Simulation summary

Calculations on cadmium-site lithium (Li(Cd)) in hexagonal CdS (1 in 18) with DFT-PBEsol yield a calculated widest gap near the Fermi level of 1.231 eV and a calculated gap between filled and empty levels of 0.000 eV. Measurements on undoped CdS (P63mc) find a band gap of 2.5 eV (298 K).
With PBE+D3(BJ), we obtain for Sb substituting for Se in W4S7Se (P3m1) (1 in 4) (remark: doubtful: the moment doesn't fit the electron count, so bands are partly filled on this k-mesh) a net spin moment of the cell of 0.625 μB and a largest spin moment on one atom of 0.071 μB.
With rigid-ion Morse (force field), we obtain for SnSi₂O₆ (C2, No. 5) a volume of 15 Å³ per atom.
With DFT-PBE, we obtain for a (010)-oriented NbBiO₄ surface (P2/c, No. 13) (17.2 Å film) a surface energy of 0.4 J/m².
Calculations on LaSrSi₄ (P2/c, No. 13) with DFT-PBEsol yield a calculated band gap of 0.0 eV.
Calculations on a free-standing 2D crystal of Ta₂GaBiSe₈ (P2, No. 3) (1 layer) with optB88-vdW (remark: doubtful: it includes the strain energy of another functional's geometry) yield a formation energy of -0.5 eV per atom.
Calculations on InPN2O (Cm) with SevenNet-l3i5 (machine-learned potential) yield a shear modulus (Hill average) of 37.65 GPa, a Young's modulus (Hill average) of 100.5 GPa, a highest zone-centre vibration of the computed cell of 1096 cm⁻¹, a Poisson's ratio (Hill average) of 0.335, a longitudinal speed of sound in a polycrystal of 5.746 km/s and a transverse speed of sound in a polycrystal of 2.863 km/s.
With WC, we obtain for a (010)-oriented CuIrGe₂ surface (Pnnm, No. 58) (13.1 Å film) a density of states within about 0.2 eV of the Fermi level of 0.485 states/eV per atom.